Computed values

With PBE0, we obtain for trigonal Al2AsBi (P3m1) (lattice parameters set to Al2AsSb values) a calculated smallest direct gap of 1.026 eV.
Calculations on tetragonal Sr3ZnFe2O6 (P4/mmm) with r2SCAN+rVV10 yield a volume per atom of 13.5 Å^3/atom.
Calculations on hexagonal Laves phase TiFe2 (under biaxial strain of -0.8% in the (0001) plane) with LDA (remark: doubtful) yield a magnetization M of 0.25 Bohr magnetons per atom.
With PBE, we obtain for tetragonal MnFe2Pd3 (P4/mmm) a magnetization M of 1.83 Bohr magnetons per atom.
Calculations on wurtzite CdSe (P63mc) with PBE+D3(BJ) yield a frequency of the lowest Γ-point optical mode (negative values denote imaginary frequencies) of 27.95 cm-1.
Calculations on tetragonal WS3 (P4/nmm) (pressure: 3 GPa) with PBE+D3(BJ) yield a relative change in volume ΔV/V0 of -8.921 %.
With MACE-MPA-0 (machine-learned potential), we obtain for rhombohedral PbSi5N8 (R-3m) a formation energy of -0.44 eV per atom.
Calculations on YInSc5N7 (Cm) with PBE yield a volume per atom of 12.2 Å^3/atom.
With PBEsol, we obtain for cubic PbScO3 (Pm-3m) a volume per atom of 13.7 Å^3/atom.
With PBE, we obtain for δ-NbN a density of 8.219 g/cc, an average nearest-neighbor distance ⟨dNN⟩ of 2.210 angstrom, an a-axis lattice constant of 4.421 angstrom and a minimum Nb–neighbor distance d_min of 2.210 angstrom. As measured, it has a density of 8.47 g/cm³ (cubic, 298 K) and a = 4.4 Å (fcc).
With LDA, we obtain for monoclinic Ni3GeSi2 (Pm) (+2% axial strain along [001] at fixed cross-section) a calculated band gap of 0.00 eV.
With LDA, we obtain for cubic Na (Im-3m) an incompressibility of 9 GPa. Experimentally, it has a bulk modulus of 6.6 GPa (isothermal).